Calculated properties

## cubic ReO₃ [Pm3̄m, cubic]
PBEsol results
B0: 259 GPa
measured: bulk modulus = 200 GPa (isothermal, linear PV fit)

## In2As2AlP5 [R3m]
GFN1-xTB (tight binding) results
B0: 49 GPa

## BaCaZr₂O₆ [P4/mmm, tetragonal]
r²SCAN results
B0: 165 GPa

## YInN2 [P4/mmm]
MACE-MPA-0 (machine-learned potential) results
B0: 148 GPa

## Ti₂MnIr [P4/mmm, tetragonal]
SevenNet-l3i5 (machine-learned potential) results
B0: 168 GPa

## MgRh4O8 [R3m]
MACE-MPA-0 (machine-learned potential) results
B0: 114 GPa

## Ba₂La₂CuO₆ [I4/mmm, tetragonal]
PET-OMat-S (machine-learned potential) results
B0: 80 GPa

## Fe2CoNi2 [I4mm]
MACE-MPA-0 (machine-learned potential) results
B0: 166 GPa